Calculations on Ta3H2 (space group C2/m) with r2SCAN yield a partial DOS of Ta 5d states at EF per eV and Ta atom of 0.58 and a partial DOS of H 1s states at EF per eV and H atom of 0.010. Calculations on Mg₅PdIn₂Ga₂ (space group P4/mbm) with r2SCAN yield a partial DOS of Pd 4d states at EF per eV and Pd atom of 0.11, a partial DOS of In 5s states at EF per eV and In atom of 0.10, a partial DOS of In 5p states at EF per eV and In atom of 0.44, a partial DOS of Ga 4s states at EF per eV and Ga atom of 0.094 and a partial DOS of Ga 4p states at EF per eV and Ga atom of 0.48. Calculations on ZrTi2NiPd3As4 (space group Pm) with r2SCAN yield a partial DOS of Zr 4d states at EF per eV and Zr atom of 0.17, a partial DOS of Ti 3d states at EF per eV and Ti atom of 0.34, a partial DOS of Ni 3d states at EF per eV and Ni atom of 0.17, a partial DOS of Pd 4d states at EF per eV and Pd atom of 0.071, a partial DOS of As 4s states at EF per eV and As atom of 0.003 and a partial DOS of As 4p states at EF per eV and As atom of 0.070. With r2SCAN, we obtain for Co₂RhGa₄ (space group I4/mmm) a partial DOS of Co 3d states at EF per eV and Co atom of 0.64, a partial DOS of Rh 4d states at EF per eV and Rh atom of 0.28, a partial DOS of Ga 4s states at EF per eV and Ga atom of 0.024 and a partial DOS of Ga 4p states at EF per eV and Ga atom of 0.20. Calculations on Rh₂AuIn (space group Fm3̄m) with r2SCAN yield a partial DOS of Rh 4d states at EF per eV and Rh atom of 1.65, a partial DOS of Au 5d states at EF per eV and Au atom of 0.52, a partial DOS of In 5s states at EF per eV and In atom of 0.033 and a partial DOS of In 5p states at EF per eV and In atom of 0.13. With r²SCAN+rVV10, we obtain for AuCr₂Te₄ (space group Fd3̄m) a partial DOS of Au 5d states at EF per eV and Au atom of 0.18, a partial DOS of Cr 3d states at EF per eV and Cr atom of 0.18, a partial DOS of Te 5s states at EF per eV and Te atom of 0.005 and a partial DOS of Te 5p states at EF per eV and Te atom of 0.42. Calculations on TlCuCr₄Se₈ (space group F4̄3m) with r2SCAN yield a partial DOS of Tl 6s states at EF per eV and Tl atom of 0.015, a partial DOS of Tl 6p states at EF per eV and Tl atom of 0.012, a partial DOS of Cu 3d states at EF per eV and Cu atom of 0.14, a partial DOS of Cr 3d states at EF per eV and Cr atom of 0.027 and a partial DOS of Se 4p states at EF per eV and Se atom of 0.076. Calculations on Mg₂SnS (space group R3̄m) with r2SCAN yield a partial DOS of Sn 5s states at EF per eV and Sn atom of 0.043, a partial DOS of Sn 5p states at EF per eV and Sn atom of 0.37 and a partial DOS of S 3p states at EF per eV and S atom of 0.007. With r2SCAN, we obtain for LiEu2H4 (space group I4/mmm) a partial DOS of Eu 5d states at EF per eV and Eu atom of 0.91, a partial DOS of Eu 4f states at EF per eV and Eu atom of 0.63 and a partial DOS of H 1s states at EF per eV and H atom of 0.042. Calculations on HfTiRu (space group Amm2) with r2SCAN yield a partial DOS of Hf 5d states at EF per eV and Hf atom of 0.63, a partial DOS of Ti 3d states at EF per eV and Ti atom of 0.92 and a partial DOS of Ru 4d states at EF per eV and Ru atom of 0.23. With r2SCAN, we obtain for Mg₂AgAu (space group Fm3̄m) a partial DOS of Ag 4d states at EF per eV and Ag atom of 0.024 and a partial DOS of Au 5d states at EF per eV and Au atom of 0.040. With r2SCAN, we obtain for Ca₂AlSi₂ (space group P4/mbm) a partial DOS of Ca 3d states at EF per eV and Ca atom of 0.44, a partial DOS of Al 3p states at EF per eV and Al atom of 0.27 and a partial DOS of Si 3p states at EF per eV and Si atom of 0.33. Calculations on Ca₂Rh₅SiB₂ (space group P4/mbm) with r2SCAN yield a partial DOS of Ca 3d states at EF per eV and Ca atom of 0.088, a partial DOS of Rh 4d states at EF per eV and Rh atom of 0.29, a partial DOS of Si 3p states at EF per eV and Si atom of 0.15 and a partial DOS of B 2p states at EF per eV and B atom of 0.10. With r2SCAN, we obtain for Y₆Mg₅Ge (space group Cmmm) a partial DOS of Y 4d states at EF per eV and Y atom of 1.35, a partial DOS of Ge 4s states at EF per eV and Ge atom of 0.009 and a partial DOS of Ge 4p states at EF per eV and Ge atom of 0.22. With r²SCAN+U, we obtain for Cr₃Ta₈O₂₄ (space group Pmm2) a partial DOS of Cr 3d states at EF per eV and Cr atom of 0.15, a partial DOS of Ta 5d states at EF per eV and Ta atom of 0.085 and a partial DOS of O 2p states at EF per eV and O atom of 0.008. Calculations on Ir₂Zn₃Al₈ (space group Cmmm) with r2SCAN yield a partial DOS of Ir 5d states at EF per eV and Ir atom of 0.26, a partial DOS of Zn 3d states at EF per eV and Zn atom of 0.016 and a partial DOS of Al 3p states at EF per eV and Al atom of 0.33. Calculations on Nb₃VB₇ (space group Cmcm) with r2SCAN yield a partial DOS of Nb 4d states at EF per eV and Nb atom of 0.50, a partial DOS of V 3d states at EF per eV and V atom of 0.68 and a partial DOS of B 2p states at EF per eV and B atom of 0.059. Calculations on Ni₅Zn₂Ge (space group I4/mmm) with r2SCAN yield a partial DOS of Ni 3d states at EF per eV and Ni atom of 0.62, a partial DOS of Zn 3d states at EF per eV and Zn atom of 0.015, a partial DOS of Ge 4s states at EF per eV and Ge atom of 0.064 and a partial DOS of Ge 4p states at EF per eV and Ge atom of 0.28. With r²SCAN+rVV10, we obtain for La₄AuSeS₂ (space group P2/m) a partial DOS of La 5d states at EF per eV and La atom of 1.09, a partial DOS of La 4f states at EF per eV and La atom of 0.15, a partial DOS of Au 5d states at EF per eV and Au atom of 0.069, a partial DOS of Se 4p states at EF per eV and Se atom of 0.075 and a partial DOS of S 3p states at EF per eV and S atom of 0.12. Calculations on Sr₂MnPt₃Ge₄ (space group P4̄m2) with r2SCAN yield a partial DOS of Sr 4d states at EF per eV and Sr atom of 0.31, a partial DOS of Mn 3d states at EF per eV and Mn atom of 0.42, a partial DOS of Pt 5d states at EF per eV and Pt atom of 0.28, a partial DOS of Ge 4s states at EF per eV and Ge atom of 0.043 and a partial DOS of Ge 4p states at EF per eV and Ge atom of 0.39. Calculations on Rb2CdGaSb2 (space group Ibam) with r²SCAN+rVV10 yield a partial DOS of Cd 4d states at EF per eV and Cd atom of 0.002, a partial DOS of Ga 4s states at EF per eV and Ga atom of 0.20, a partial DOS of Ga 4p states at EF per eV and Ga atom of 0.050, a partial DOS of Sb 5s states at EF per eV and Sb atom of 0.005 and a partial DOS of Sb 5p states at EF per eV and Sb atom of 0.12. Calculations on Y₂Ti₂Ge₂N (space group I4/mmm) with r2SCAN yield a partial DOS of Y 4d states at EF per eV and Y atom of 0.48, a partial DOS of Ti 3d states at EF per eV and Ti atom of 1.03, a partial DOS of Ge 4s states at EF per eV and Ge atom of 0.010, a partial DOS of Ge 4p states at EF per eV and Ge atom of 0.24 and a partial DOS of N 2p states at EF per eV and N atom of 0.12. With r²SCAN+rVV10, we obtain for La₂YInO (space group P4/mmm) a partial DOS of La 5d states at EF per eV and La atom of 0.87, a partial DOS of La 4f states at EF per eV and La atom of 0.11, a partial DOS of Y 4d states at EF per eV and Y atom of 0.77, a partial DOS of In 5s states at EF per eV and In atom of 0.007, a partial DOS of In 5p states at EF per eV and In atom of 0.18 and a partial DOS of O 2p states at EF per eV and O atom of 0.069. With r2SCAN, we obtain for La8Co3Ni2 (space group C2/m) a partial DOS of La 5d states at EF per eV and La atom of 0.85, a partial DOS of La 4f states at EF per eV and La atom of 0.084, a partial DOS of Co 3d states at EF per eV and Co atom of 0.26 and a partial DOS of Ni 3d states at EF per eV and Ni atom of 0.26. With r2SCAN, we obtain for ZrMn5Ga7 (space group Imm2) a partial DOS of Zr 4d states at EF per eV and Zr atom of 0.73, a partial DOS of Mn 3d states at EF per eV and Mn atom of 0.61, a partial DOS of Ga 4s states at EF per eV and Ga atom of 0.038 and a partial DOS of Ga 4p states at EF per eV and Ga atom of 0.19. Calculations on W₂MoMn₃B₄ (space group Amm2) with r2SCAN yield a partial DOS of W 5d states at EF per eV and W atom of 0.41, a partial DOS of Mo 4d states at EF per eV and Mo atom of 0.32, a partial DOS of Mn 3d states at EF per eV and Mn atom of 0.49 and a partial DOS of B 2p states at EF per eV and B atom of 0.065. Calculations on Cs₃AgCa₂Cl₉ (space group P3̄m1) with r²SCAN+rVV10 yield a partial DOS of Ag 4d states at EF per eV and Ag atom of 2.94, a partial DOS of Ca 3d states at EF per eV and Ca atom of 0.11 and a partial DOS of Cl 3p states at EF per eV and Cl atom of 0.51. With r2SCAN, we obtain for Zr4RuRh3 (space group P4/mmm) a partial DOS of Zr 4d states at EF per eV and Zr atom of 0.76, a partial DOS of Ru 4d states at EF per eV and Ru atom of 0.47 and a partial DOS of Rh 4d states at EF per eV and Rh atom of 0.74. With r2SCAN, we obtain for Th₂RhB₁₀ (space group Pbam) a partial DOS of Th 6d states at EF per eV and Th atom of 0.25, a partial DOS of Th 5f states at EF per eV and Th atom of 0.27, a partial DOS of Rh 4d states at EF per eV and Rh atom of 0.29 and a partial DOS of B 2p states at EF per eV and B atom of 0.083. With r2SCAN, we obtain for CuAg₂Au (space group P4mm) a partial DOS of Cu 3d states at EF per eV and Cu atom of 0.089, a partial DOS of Ag 4d states at EF per eV and Ag atom of 0.040 and a partial DOS of Au 5d states at EF per eV and Au atom of 0.091. Calculations on HfZrNi₄Ga₂ (space group P6̄m2) with r2SCAN yield a partial DOS of Hf 5d states at EF per eV and Hf atom of 0.69, a partial DOS of Zr 4d states at EF per eV and Zr atom of 0.79, a partial DOS of Ni 3d states at EF per eV and Ni atom of 0.39, a partial DOS of Ga 4s states at EF per eV and Ga atom of 0.022 and a partial DOS of Ga 4p states at EF per eV and Ga atom of 0.56. With r²SCAN+rVV10, we obtain for Ge₅SbTe₄ (space group I4/mmm) a partial DOS of Ge 4s states at EF per eV and Ge atom of 0.094, a partial DOS of Ge 4p states at EF per eV and Ge atom of 0.12, a partial DOS of Sb 5s states at EF per eV and Sb atom of 0.029, a partial DOS of Sb 5p states at EF per eV and Sb atom of 0.64, a partial DOS of Te 5s states at EF per eV and Te atom of 0.013 and a partial DOS of Te 5p states at EF per eV and Te atom of 0.23.